Calculated properties

Compound, System, Theory, Remark, Result
Sr-substituted wurtzite ZnO (16.7% cation-site substitution), "fully relaxed, single Zn40Sr8O48 SQS", r2SCAN, the same calculation in r2SCAN+rVV10 missed its lab check, εxx^∞ (x ⊥ c) 4.12; out-of-plane optical dielectric constant (parallel to c) 4.14
adsorbed SiH4 + adsorbed Cl → adsorbed SiH3 + adsorbed HCl on Si-terminated tetragonal MoSi2(112), -, rev-vdW-DF2, not checked against measurements, reaction energy with each species adsorbed separately 0.67 eV